At the PBEsol ΔSCF on r2SCAN+rVV10 geometries level, a surface Ir atom (bonded to 9 Ir, and to Cl of the adsorbate; level with the adsorbate-free surface's top heavy atom; one of 3 alike) beside adsorbed atomic Cl on bare (111)-oriented iridium surface (coverage 0.98 per nm²) shows an Ir 4f7/2 core-level binding energy (CLBE, Fermi-level reference, aligned to one measured peak) of 60.47 eV and an Ir 4f7/2 relative binding energy (substrate line set to zero) of -0.34 eV.